Calculated properties

a-Si₃N₄ surface model with 4.3 NH₂ sites and 4.3 NH sites per nm², etch step (*N)2SiF2 + HF(g) + H2O(g) → (*N)SiF3 + *NH + H2O(g) (HF breaking the Si-N back bond, with H2O as the proton's relay; once the site has reacted with 1 HF), central Si with r(Si–F) = 1.59, 1.61 Å and r(Si–N) = 1.73, 1.75 Å before reaction, scissile bond 1.73 Å, A_cell = 1.16 nm²; transition-state theory on r²SCAN+rVV10 (remark: this method missed its lab check on barriers; a proton is already shared or passed in the adsorbed state; its edge-sharing tetrahedra may be unusually reactive; one patch of a glass that a learned potential made; one site of one small amorphous model; the surface is metastable, as it has a lower form); log₁₀ of the surface reaction rate constant k (s⁻¹) from the adsorbed state at 25 °C: -12.7; log₁₀ of the surface reaction rate constant k (s⁻¹) from the adsorbed state at 250 °C: -2.2; log₁₀ of the surface reaction rate constant k (s⁻¹) from the adsorbed state at 600 °C: 3.4
hydroxylated anatase TiO₂(001) surface (4.7 terminal OH/nm²), F atom (bonded to Si; one of 2 alike) of intact adsorbed SiF4, areal coverage of 0.78 per square nanometer; r²SCAN+rVV10 (remark: the real surface's full reconstruction is left out); internuclear distance of the fluorine-silicon bond: 1.57 Å; height above the topmost non-hydrogen atom of the adsorbate-free surface: 1.6 Å